{"formula": "amorphous Ge0.3Ga0.25Sn0.25W0.2O2.08", "xc": "r2SCAN+rVV10", "remark": "a learned potential made the glass; this method failed its lab check; its conductivities tend to be low", "Allen–Feldman thermal conductivity κAF at 300 K [W/m·K]": 0.549, "thermal diffusivity a (T = 300 K) [mm²/s]": 0.262}
{"formula": "amorphous Zr0.55Si0.37La0.08O1.96", "xc": "r2SCAN+rVV10", "remark": "a learned potential made the glass; this method failed its lab check; its conductivities tend to be low", "Allen–Feldman thermal conductivity κAF at 300 K [W/m·K]": 0.828, "thermal diffusivity a (T = 300 K) [mm²/s]": 0.371}